{"formula": "MnFe3Co", "sg": "Imm2", "case": "(010) surface, 5.2 Å film", "xc": "HSE", "work function [eV]": 4.5}